With r2SCAN+U, we obtain for MoO2 (molybdenum oxide) (I4/m) a theoretical density of 5.03 g/cm3 and an energy above the convex hull of competing phases of 256 meV/atom. Experiment gives MoO2 (monoclinic, P21/c) a density of 6.34 g/cm³.
Calculations on Rb4FeCrO8 (P21/m) with r2SCAN+U yield a theoretical density of 3.73 g/cm3 and an energy above the convex hull of competing phases of 30 meV/atom.
With r²SCAN, we obtain for imiterite (Ag2HgS2) (P21/c) a theoretical density of 7.69 g/cm3, an energy above the convex hull of competing phases of 12 meV/atom and a cohesive energy of the solid of 2.59 eV atom⁻¹. Experiment gives Ag2HgS2 (P21/c) a density of 7.85 g/cm³ (imiterite).
Calculations on GeTe (P213) with r2SCAN+rVV10 yield a theoretical density of 6.28 g/cm3, an energy above the convex hull of competing phases of 46 meV/atom and a cohesive energy of the solid of 3.29 eV atom⁻¹. Experimentally, GeTe (R3m) has a density of 6.14 g/cm³ and a cohesive energy of 589 kJ/mol, or 3.05 eV per atom (heats of formation).
Calculations on BiInSe2 (P63/mmc) with r2SCAN+rVV10 yield a theoretical density of 7.04 g/cm3, an energy above the convex hull of competing phases of 101 meV/atom, a cohesive energy of the solid of 3.07 eV atom⁻¹ and a total density of states (TDOS) at E_F of 0.01 per eV per atom.
Calculations on In3S4 (indium sulfide) (I-43d) with r²SCAN yield a theoretical density of 5.03 g/cm3, a cohesive energy of the solid of 3.31 eV atom⁻¹ and a total density of states (TDOS) at E_F of 0.367 per eV per atom.
With r²SCAN, we obtain for Lu2Ir5InB2 (P4/mbm) a theoretical density of 16.44 g/cm3, an energy above the convex hull of competing phases of -54 meV/atom, a cohesive energy of the solid of 6.71 eV atom⁻¹ and a total density of states (TDOS) at E_F of 0.20 per eV per atom.
With r²SCAN, we obtain for LaBiTc2O10 (P1) a theoretical density of 5.31 g/cm3, an energy above the convex hull of competing phases of 20 meV/atom and a cohesive energy of the solid of 5.25 eV atom⁻¹.
With r²SCAN, we obtain for ScAl5N5 (scandium aluminum nitride) (P3m1) a theoretical density of 3.31 g/cm3, an energy above the convex hull of competing phases of 62 meV/atom, a cohesive energy of the solid of 5.71 eV atom⁻¹ and a total density of states (TDOS) at E_F of 0.09 per eV per atom.
Calculations on CaIn5Pb2 intermetallic (P4/mmm) with r²SCAN yield a theoretical density of 7.75 g/cm3, an energy above the convex hull of competing phases of 54 meV/atom, a cohesive energy of the solid of 2.63 eV atom⁻¹ and a total density of states (TDOS) at E_F of 0.47 per eV per atom.
Calculations on Mg11CdO12 (P-3m1) with HSE yield a theoretical density of 4.13 g/cm3 and an energy above the convex hull of competing phases of 19 meV/atom.
With r2SCAN+U, we obtain for CsVO2 (I-42d) a theoretical density of 4.74 g/cm3 and an energy above the convex hull of competing phases of 111 meV/atom.
Calculations on NaPb2IO6 (Fm-3m) with r²SCAN yield a theoretical density of 8.06 g/cm3 and a cohesive energy of the solid of 3.54 eV atom⁻¹.
Calculations on Cs2Cd3Te4 (cesium cadmium telluride) (P2/c) with r2SCAN+rVV10 yield a theoretical density of 5.41 g/cm3, an energy above the convex hull of competing phases of -34 meV/atom and a cohesive energy of the solid of 2.60 eV atom⁻¹. In experiments on Cs2Cd3Te4 (phase not stated), the density is 5.54 g/cm³.
With GGA-PBEsol, we obtain for Os4AlSi3 (osmium aluminum silicide) (Im-3m) a theoretical density of 14.20 g/cm3, an energy above the convex hull of competing phases of 18 meV/atom and a total density of states (TDOS) at E_F of 0.33 per eV per atom.
With r2SCAN+U, we obtain for MgGaCrO4 (magnesium gallium chromium oxide) (P4122) a theoretical density of 4.93 g/cm3 and an energy above the convex hull of competing phases of -10 meV/atom.